ωB97X-D3(BJ) gives RhF6 + TiCl4 → RhClF5 + TiCl3F (gas-phase ligand exchange) an activation entropy at 298 K and 1 bar (from separated reactants, quartet path) of -139.1 J/(mol K) and a zero-point contribution to the activation enthalpy (from separated reactants, quartet path) of -0.3 kJ/mol.
DD-PBE0 on HSE06 geometries predicts that a zinc substitutional on aluminum (Zn_Al) in 2H-AlN (charge 0, spin 1/2, about C3v symmetry, nucleus: Al with 4 N at 1.89 to 1.90 Å, 2.89 Å from the atom with the most spin) (remark: the isotropic part lacks core polarization) has an isotropic ²⁷Al hyperfine coupling a of 6.57 MHz and an axial ²⁷Al hyperfine coupling b (A∥ = a + 2b) of 0.40 MHz.
r2SCAN+rVV10 predicts that a single Zr adatom at a B step (with a triangular microfacet) of Zr(0001) (remark: this method missed its lab check on barriers; the slab's magnetism may be an artefact) has a hopping barrier on the upper terrace of 0.006 eV, a hopping barrier along the step's foot of 0.260 eV, a barrier for descending the step by a hop, from its upper edge of 1.414 eV, a Ehrlich-Schwoebel barrier by a hop (descent saddle less terrace saddle) of 1.236 eV, a barrier for descending the step by exchange, from its upper edge of 0.216 eV and a Ehrlich-Schwoebel barrier by exchange (descent saddle less terrace saddle) of 0.038 eV.
DFT-r2SCAN gives a Zn atom (neighbours O at 1.79, 1.84 and 1.98 Å; nearest metal Zn at 2.79 Å; 2.36 Å from the defect) at an O vacancy (charge +2; the missing O was bonded to 4 Zn; nearest metals Zn at 2.4 Å, Zn at 2.5 Å, Zn at 2.7 Å, Zn at 2.8 Å and Zn at 3.2 Å) in amorphous oxide of Ga and Zn in the atomic ratio 1:2 (remark: such values missed their lab check; a learned potential made the glass) a quadrupole coupling C_Q of ⁶⁷Zn of 55.2 MHz and a field-gradient asymmetry η of 0.76.
HSE06 on r2SCAN geometries gives an O atom (bonded to 2 In, 1 Ga and 1 Zn at 2.07 to 2.20 Å) in In-Ga-Zn oxide (amorphous, 1:2:1 metal atomic ratio) (quenched sample no. 8, free of defects) (remark: such values missed their lab check; a learned potential made the glass) a quadrupole coupling C_Q of ¹⁷O of 2.48 MHz.
DFT-PBEsol predicts that SiC (space group P63mc, #186) (hexagonal wurtzite, shear plane (0001), shear direction [2-1-10], cell otherwise free to deform) has a true shear stress (at 21% shear strain) of 26.4 GPa, a true shear stress (at 24.5% shear strain) of 28.8 GPa, a true shear stress (at 28% shear strain) of 30.3 GPa, a true shear stress (at 31.5% shear strain) of 30.6 GPa and a true shear stress (at 35% shear strain) of 29.7 GPa.
RPBE on rescaled r2SCAN geometries gives a free-standing [0001] nanowire (d = 0.61 nm) of VSi2 (space group P6222, #180) (15 atoms/cell, cell formula V5Si10) (remark: partly reconstructed from the ideal cut; functionals differ widely on its moments; its moments gain little, and may vanish with more k-points) a density of states at the Fermi level of 0.608 states/(eV atom).
LDA on r2SCAN+rVV10 geometries gives substitutional magnesium at the Hf site in the 180° polarization domain wall lying on (100) in Pca2_1 HfO2 (tetragonal order retained and polar layers in registry across the DW, defect charge -2, site (0, 0, 0) of the nonpolar reference cell, 1 defect/51 Å² of DW, DW propagation by intra-tetrahedral O displacement) (remark: not checked against measurements; the fixed cell favours places midway through a step; depends on the cell's width; uncorrected for its images' field, which can attract the wall) a barrier for the wall to step through the defect (easier direction) of 0.330 eV, a barrier for the wall to step through the defect (harder direction) of 0.333 eV, a highest overall climb for the wall to pass the defect (easier direction) of 0.364 eV and a highest overall climb for the wall to pass the defect (harder direction) of 0.367 eV.
r2SCAN+rVV10 predicts that a rhenium substitutional on aluminum (Re_Al) in Al4Sb3As (space group P-43m, #215) (atomically ordered alloy) (remark: the spin is unsure) has a unpaired electrons (charge +2) of 2, a unpaired electrons (charge 0) of 0.0, a unpaired electrons (charge -1) of 1, a local moment on the Re atom (charge +2, in its PAW sphere) of 1.56 μB and a local moment on the Re atom (charge -1, in its PAW sphere) of 0.55 μB.
DFT-r2SCAN predicts that an O atom (bonded to 3 In; 2.71 Å from the defect) at interstitial H (charge +1; as a hydroxyl; nearest metals In at 2.6 Å, In at 2.7 Å, In at 2.7 Å, In at 2.8 Å and In at 2.8 Å) in amorphous In-Zn oxide (In:Zn = 5:1) (remark: not checked against measurements; a learned potential made the glass; without the cell's charged background, about 0.2 eV higher per unit of positive charge; with the core hole its sign may differ) has an initial-state O 1s binding-energy shift (relative to its element's mean in the defect-free film) of -0.39 eV and an initial-state O 1s binding-energy shift (relative to the same atom without the defect) of -0.01 eV.
r2SCAN+rVV10 predicts that the reaction B-O-H* + Sn(NMe2)4 → B-O-Sn(NMe2)3* + HNMe2 (next cycle's ligand exchange; following O-H* + BCl3 → O-BCl2* + HCl and then O-BCl2* + H2O → O-BCl(OH)* + HCl and then O-BCl(OH)* + H2O → O-B(OH)2* + HCl; the grafted B is bonded to one O of the surface) on α-cristobalite SiO2(101) with 4.9 single silanols per nm² (1.63 nm² cell) has a length of the new Sn-O bond in the product of 1.98 Å.
DFT-r2SCAN predicts that an In atom (with a share of the trapped electrons; neighbours O at 2.12, 2.17, 2.29 and 2.48 Å; nearest metal Ga at 2.58 Å; 2.09 Å from the defect) at an O vacancy holding one H (charge -1; as H on metal; the missing O was bonded to 1 In and 2 Ga; nearest metals Ga at 1.8 Å, In at 2.1 Å, Ga at 2.1 Å, Ga at 3.4 Å and Ga at 3.6 Å) in amorphous oxide of In and Ga in the atomic ratio 1:5 (remark: not checked against measurements; a learned potential made the glass; metals trap two of the electrons, and in HSE06 such forms are almost never as stable as charge +1; without the cell's charged background, about 0.2 eV higher per unit of positive charge; with the core hole its sign may differ) has an initial-state In 1s binding-energy shift (relative to its element's mean in the defect-free film) of -0.37 eV and an initial-state In 1s binding-energy shift (relative to the same atom without the defect) of -0.24 eV.
DD-r2SCAN predicts that a pair made of substitutional antimony and substitutional carbon (Sb_Si–C_Si) in diamond cubic Si (net spin moment: 0 μB for charge +1, 1 μB for charge 0) (remark: the pair isn't bound at some charges; from an extrapolated curve; such barriers missed their lab check, and real ones can be far lower) has a classical capture barrier from the configuration-coordinate curves (electron capture at charge +1) of 0.00 eV.
rev-vdW-DF2//r2SCAN+rVV10 gives the reaction 1/2 O2(g) → O(surface) on initially bare Ta(110), after adsorbing 1.1 O per nm² (0.92 nm² cell) (remark: r2SCAN+rVV10 missed its lab check) a mean reaction energy (from zero up to this coverage) of -5.03 eV.
PBE0-D3(BJ)/SMD//B3LYP-D4 with 12 explicit outer waters predicts that the aqueous acid–base equilibrium [Ca(C6H4O2)(H2O)6] ⇌ [Ca(C6H4O2)(OH)(H2O)4]⁻ + H⁺ + H2O (ligand, in any protonation state: catecholate) (remark: the same calculation in ωB97M-V/SMD missed its lab check; the method's mean absolute error on like measurements is 2.2 log units) has a pKa at 25 °C of 10.4.
DFT-r2SCAN predicts that carbon on the boron site at the undissociated screw dislocation in BN (space group F-43m, #216) (1/2⟨110⟩ Burgers vector, ⟨110⟩ line direction, most stable core configuration found, defect spacing 10.2 Å along the line) has a distance from C to its nearest atom (at the core, charge -1) of 1.38 Å, a Löwdin charge of C (at the core, charge -1) of 0.22 e, a distance of its best site from the core's centre (charge -1) of 0.7 Å and an excess Voronoi volume of its best site in the clean core (charge -1) of 11.2 %.
harmonic transition-state theory on optB88-vdW//rev-vdW-DF2 predicts that the reaction AlCl3* → AlCl2* + Cl* on Al/Rh-terminated RhAl(110) precovered with 15.8 Rh per nm² (1.01 nm² cell) (remark: the same calculation in rev-vdW-DF2 missed its lab check on clean surfaces' barriers; an adsorbed state may be short-lived; may be too fast, as any rise to the separated fragments isn't counted) has a log10 of the forward rate constant in s⁻¹ (200 °C) of 11.4, a log10 of the forward rate constant in s⁻¹ (300 °C) of 11.6 and a log10 of the forward rate constant in s⁻¹ (400 °C) of 11.8.
CCSD(T)//ωB97X-D3(BJ) predicts that the electron-induced cleavage of a free Mn(CO)4 molecule into neutral Mn(CO)3, the CO⁺ fragment ion and 2 outgoing electrons (remark: not checked against measurements; some of this molecule's thresholds have a large triples correction; a ground state's spin is unsure; spin-contaminated) has a thermochemical threshold energy at 0 K of 15.46 eV.
ωB97X-D3(BJ) gives the transition state of the gas-phase oxidative addition Mo(EtCp)2 + HCl → MoH(EtCp)2Cl (triplet path) a Cl-H distance (breaking bond) of 1.77 Å, a Cl-H Mayer bond order (breaking bond) of 0.29, a Mo-Cl distance (forming bond) of 3.19 Å, a Mo-Cl Mayer bond order (forming bond) of 0.34, a Mo-H distance (forming bond) of 1.75 Å and a Mo-H Mayer bond order (forming bond) of 0.57.
r2SCAN+rVV10 gives a regular C-C bond near the interface of SiO2 on the polar faces of 4H-SiC (model 4) (1.1 Å into the 4H-SiC from interface 1, the Si face, (0001), of 4H-SiC against SiO2, total charge 0, reaction: C-C + H2S → C-SH + H-C) (remark: one path at one site in one model; an end point may not be fully relaxed; more than one step, with one saddle converged; not checked against measurements) a forward barrier of 3.02 eV.
rev-vdW-DF2//r2SCAN+rVV10 predicts that the reaction O-H* + Ru(EtCp)(dmpd) → O-Ru(EtCp)* + Hdmpd (first ligand exchange; dmpd = 2,4-dimethylpentadienyl) on hydroxylated monoclinic HfO2(-111) surface with terminal and bridging OH densities of 2.3 and 2.3 nm⁻², respectively (1.31 nm² supercell) (remark: r2SCAN+rVV10 missed its lab check on barriers; the path ends above the lowest product, and the step's own rise may be far lower; the saddle may be that of another motion) has an overall barrier (largest rise from any state to a later one, desorption included) of 2.12 eV.
r2SCAN with HSE06 band edges predicts that a silver interstitial defect (Ag_i) in luzonite Ga3AlAs4 (space group P-43m, #215) (atomically ordered alloy) (remark: a lower state may be missing; the guest may have taken a host atom's site; less sure for a partly filled d or f shell) has a transition level above valence band (+1/-1) of 1.45 eV and a transition level below conduction band (+1/-1) of 0.22 eV.
r2SCAN+rVV10//rev-vdW-DF2 predicts that the reaction Ru(C6H6)(chd)* → Ru(chd)* + C6H6* on Ru(10-15) precovered with 1.2 chd per nm² (1.69 nm² cell, chd: 1,3-cyclohexadiene) (remark: the same calculation in rev-vdW-DF2 missed its lab check on clean surfaces' barriers; an adsorbate's ring lies on the surface, and has nearly left its metal; DFT didn't follow the whole path) has an activation barrier from the adsorbed reactant of 0.23 eV.
DFT-PBEsol gives Mn diffusion along the Σ9 (114)[1-10] symmetric tilt grain boundary in fcc Cu (remark: the same calculation in r2SCAN missed its lab check) an energy of the substitutional Mn above the most stable state of Mn there of 0.00 eV, an energy of the pair of substitutional Mn and a vacancy on Cu sites above the most stable state of Mn there of 0.96 eV and an energy of the Mn interstitial or interstitialcy above the most stable state of Mn there of 1.84 eV.